{"formula": "monoclinic Cu5Pt", "sg": "#8", "xc": "DFT-r2SCAN", "electronic DOS in a window of about ±0.4 eV centered on the Fermi energy [states/eV per atom]": 0.361}
{"formula": "CsTlZn2Sb2", "sg": "P-3m1", "xc": "DFT-PBEsol", "calculated HOMO-LUMO gap [eV]": 0.150}
{"formula": "HfZrTa2Si2", "sg": "I4mm", "case": "(100) surface, 9.5 Å film", "xc": "rev-vdW-DF2", "electronic DOS in a window of about ±0.2 eV centered on the Fermi energy [states/eV per atom]": 0.882}
{"formula": "tetragonal Pd4CaP2", "sg": "#136", "case": "(001) surface, film 9.2 angstroms in thickness", "xc": "HISS", "remark": "doubtful: it includes the strain energy of another functional's geometry", "γ_surf [J/m^2]": 1.26}
{"formula": "AlRh2Nb", "case": "slab model of the (110) surface, ≈8 Å thick, Al → Ga substitution at the outermost Al sites", "xc": "BEEF-vdW", "electronic DOS in a window of about ±0.2 eV centered on the Fermi energy [states/eV per atom]": 0.870}
{"formula": "triclinic AlCa2GeAs", "sg": "#2", "case": "neutral V_Al defect, supercell of 30 atoms", "xc": "DFT-r2SCAN", "mean radial shift ⟨Δr⟩ of the defect's first neighbours (negative if inward) [Å]": 0.081, "maximum atomic displacement in the host lattice [Å]": 0.454}
{"formula": "HfZr3Al2", "sg": "P-3m1", "xc": "DFT (LDA)", "electronic DOS in a window of about ±0.4 eV centered on the Fermi energy [states/eV per atom]": 0.926, "enthalpy of mixing ΔH_mix from the P63/mmc end members Zr2Al and Hf2Al [meV per atom]": -1.696}
{"formula": "scheelite-type hafnium germanate", "case": "Ir_Ge defect, x_Ir = 25%", "xc": "DFT-PBEsol", "calculated HOMO-LUMO gap [eV]": 0.046}
{"formula": "monoclinic Zn4Pd2Ba3", "sg": "#12", "case": "(001) surface, film 8.8 angstroms in thickness", "xc": "DFT-HSE06", "remark": "doubtful: it includes the strain energy of another functional's geometry", "γ_surf [J/m^2]": 0.44}
{"formula": "trigonal magnesium iodide", "sg": "#156", "case": "free-standing 2D crystal, 4L", "xc": "PBEsol+D3(BJ)", "VBM depth below vacuum [eV]": 6.56}
{"formula": "cubic FeLiCs2Cl6", "sg": "#225", "xc": "DFT-HSE06", "remark": "not the ground state", "maximum local spin moment [Bohr magnetons]": 4.196}
{"formula": "orthorhombic AlZnLa", "sg": "#44", "case": "(100) surface, film 9.2 angstroms in thickness", "xc": "r2SCAN+D4", "electron work function [eV]": 3.39}
{"formula": "tetragonal CdZnSr4Ge4O2S12", "sg": "#81", "xc": "DFT-HSE06", "bulk modulus K [GPa]": 44}
{"formula": "cubic titanium orthosilicate", "sg": "#216", "xc": "DFT-PBEsol", "VRH shear modulus G [GPa]": 25.94, "Hill Young's modulus EH [GPa]": 72.45, "elastic stiffness constant C11 [GPa]": 139.5, "elastic stiffness constant C12 [GPa]": 105.1}
{"formula": "spinel GeCu2O4", "sg": "#141", "xc": "PBEsol+DMFT", "remark": "not the ground state", "maximum long-time d-shell magnetic moment in the paramagnetic phase [Bohr magnetons]": 0.859, "largest instantaneous d-electron local moment [Bohr magnetons]": 0.940}
{"formula": "cubic AgAuMg2", "sg": "#225", "case": "(110) surface, film 9.2 angstroms in thickness", "xc": "EAM (force field)", "γ_surf [J/m^2]": 0.50}
{"formula": "tetragonal Al2Ga5InN8", "sg": "#111", "case": "neutral V_Al defect (site 2 of 2), supercell of 32 atoms", "xc": "DFT-r2SCAN", "mean radial shift ⟨Δr⟩ of the defect's first neighbours (negative if inward) [Å]": 0.298, "maximum atomic displacement in the host lattice [Å]": 0.298}
{"formula": "tetragonal AlCo2Si", "sg": "#123", "case": "(110) surface, film 7.6 angstroms in thickness", "xc": "DFT-HSE06", "electron work function [eV]": 5.11}
{"formula": "tetragonal Ag3Pt2", "sg": "#139", "xc": "v2-sregTM", "electronic DOS in a window of about ±0.2 eV centered on the Fermi energy [states/eV per atom]": 0.435}
{"formula": "tetragonal AlCa2Sr", "sg": "#123", "case": "(110) surface, film 8.0 angstroms in thickness", "xc": "DFT-PBEsol", "electron work function [eV]": 2.89}
{"formula": "PdAu2Sn6", "case": "(100) film, about 10 Å thick (on the ordered crystal's own axes), with Pb for the outermost Sn", "xc": "DFT-r2SCAN", "remark": "doubtful", "electronic DOS in a window of about ±0.2 eV centered on the Fermi energy [states/eV per atom]": 0.461}
{"formula": "tetragonal W3Ta5", "sg": "#123", "case": "(110) surface, film 11.4 angstroms in thickness", "xc": "TASK", "electronic DOS in a window of about ±0.2 eV centered on the Fermi energy [states/eV per atom]": 0.764}
{"formula": "Mg3Zn5Se4Te4", "sg": "Pm", "case": "Cd substituting for Zn (site 1 of 5), 1 in 10", "xc": "vdW-DF3-opt2", "remark": "doubtful: it includes the strain energy of another functional's geometry", "substitution energy [eV]": 0.12}
{"formula": "CuP4", "case": "slab model of the (010) surface, ≈7 Å thick, P → Sb substitution at the outermost P sites", "xc": "DFT-HSE06", "calculated band gap [eV]": 0.00}
{"formula": "cubic AgAuYMg", "sg": "#216", "xc": "DFT-PBEsol", "a [Å]": 6.859, "density ρ [g/cc]": 8.605, "mean NN distance [Å]": 2.970, "separation of the closest pair of atoms [Å]": 2.970}
{"formula": "triclinic TlSbSe2", "sg": "#1", "case": "As_Se defect (site 1 of 8), 1-in-16 replacement", "xc": "DFT-PBEsol", "a [Å]": 4.059, "lattice constant b [Å]": 8.970, "c lattice constant [Å]": 12.47, "average distance from the dopant atom to the nearest neighboring atom [Å]": 2.688, "relative change in volume per atom [%]": -0.902}
{"formula": "zincblende cadmium sulfide", "case": "Ir_Cd defect, 1-in-16 replacement", "xc": "BLYP", "net magnetic moment of the simulation cell (spin only) [Bohr magnetons]": 2.995, "maximum local spin moment [Bohr magnetons]": 1.361}
{"formula": "rhombohedral Zn3Cd5Se2Te6", "sg": "#160", "case": "neutral V_Te defect (site 1 of 6), relative to the pure elements, supercell of 48 atoms", "xc": "DFT-PBEsol", "ΔEf [eV]": 2.07}
{"formula": "Ni3Ti-type Pt3Ti", "case": "Cu_Ti defect (site 2 of 2), 1-in-8 replacement", "xc": "r2SCAN+rVV10", "electronic DOS in a window of about ±0.4 eV centered on the Fermi energy [states/eV per atom]": 0.507}
{"formula": "hexagonal Zn3Pd2Sc3", "sg": "#189", "case": "(10-10) surface, film 17.9 angstroms in thickness", "xc": "r2SCAN+D3(BJ)", "electronic DOS in a window of about ±0.2 eV centered on the Fermi energy [states/eV per atom]": 0.709}
{"formula": "BaSrAg2Sb2", "sg": "P-3m1", "case": "neutral Sb vacancy, 24-atom cell, from the pure elements", "xc": "PET-OMat-S (machine-learned potential)", "ΔEf [eV]": 2.64}
{"formula": "orthorhombic Mg3CdS3Se", "sg": "#38", "xc": "MS2", "electron effective mass [m_0]": 0.23}